DFT results

| crystal | system | theory | maximum pull-back force F_max(Si(CH3)3) [eV/Å] | vertical displacement of Si(CH3)3 at maximum force [angstrom] | polar emission angle of Si(CH3)3 on clearing the surface [deg] | in-plane centre-of-mass kinetic energy of the Si(CH3)3 group as it comes free [eV] | KE_rot + KE_vib of Si(CH3)3 as it clears the surface [eV] | slab KE as the Si(CH3)3 fragment clears the surface [eV] |
|---|---|---|---|---|---|---|---|---|
| α-cristobalite SiO2(101) bearing 2.4 trimethylsiloxy groups and 2.4 OH per nm² | recoil ejection of Si(CH3)3 from the surface, Si(CH3)3 with 1 Si-O bond to the surface given 9.128 eV of translational energy straight out along the normal, its Si starting 2.25 Å under the highest atom, single run in a 1.63 nm² cell at 0 K | r2SCAN molecular dynamics | 4.24 | 0.560 | 17 | 0.13 | 0.34 | 1.31 |